First-principles data

Formula, Symmetry, Case, Method, Result
TlHfS2Cl, "P21/m, #11", -3% axial strain in the [010] direction, OFR2, volume 25 Å³ per atom
FrRb2Ag3P2, "R-3m, #166", -, PBEsol, shear modulus (VRH average) 12.01 GPa; VRH Young's modulus 31.18 GPa; elastic stiffness coefficient c11 40.60 GPa; elastic stiffness coefficient c12 13.70 GPa; elastic stiffness coefficient c13 19.77 GPa